Computed values

At the r2SCAN level, Ti$_4$CrAlC$_2$ (space group No. 187) shows a V/N of 13.7 Å3/atom.
According to PET-OMat-S (machine-learned potential), the (10-10) surface of Mg2Cu3P (space group P63/mmc) (8.6 Å film) has a specific surface energy of 1.09 J/m2.
At the MS-B86bl level, LaScGa2 (space group P4/mmm) shows a N(E) within ~0.4 eV of E$_F$ of 0.613 states/eV per atom.
At the r2SCAN+rVV10 level, the neutral Rb self-interstitial in trigonal InNiRbCl6 (space group P312) (cell size N_atoms = 27) shows a total spin moment per cell of 5 μB and a maximum atom-resolved spin moment of 1.436 μB.
At the PET-OMat-S (machine-learned potential) level, a (010)-oriented surface of CsK$_2$Br$_3$ (space group No. 71) (3.4 Å thick) shows a specific surface energy of 0.10 J/m2.
At the PBEsol level, a (110)-oriented surface of HfPd$_2$Ag (space group No. 123) (12.0 Å thick) shows a specific surface energy of 1.55 J/m2.
At the N12-SX level, a (010)-oriented surface of ordered In$_{0.25}$Al$_{0.75}$P$_{0.5}$As$_{0.5}$ (space group No. 8) (4.0 Å thick) shows a conduction band minimum below the vacuum level of 3.33 eV.
According to HSE06, a neutral Hf-on-Zr antisite defect (site 1 of 2) in Hf$_2$Zr$_2$MoC$_5$ (space group No. 160) (30-atom cell, μ$_i$ = μ$_i$(pure element)) (remark: doubtful: it includes the strain energy of another functional's geometry) has a defect formation energy of -0.18 eV.